DFT results

When Au_i^{×} in Ni3Au2CuSn6 intermetallic (P-31m, #162) (cell size N_atoms = 36) is calculated with BEEF-vdW, the density of states within about 0.4 eV of the Fermi level is 0.413 states/eV per atom.
We ran r2SCAN on Co4NiCu2 intermetallic (R3m, #160) and found that its density of states within about 0.2 eV of the Fermi level is 0.720 states/eV per atom, its spin polarisation near the Fermi level is -62.85 % and its largest spin moment on one atom is 1.956 μB.
We ran MACE-MPA-0+D3(BJ) (machine-learned potential) on Br_Se in Cd4SSe2Te (I-42m, #121) (1 out of 8) and found that its substitution energy is -0.08 eV.
When the (110) surface of WNi3Zn2 (P4/mmm) (3.8 Å film) is calculated with PBEsol, the density of states within about 0.2 eV of the Fermi level is 0.841 states/eV per atom.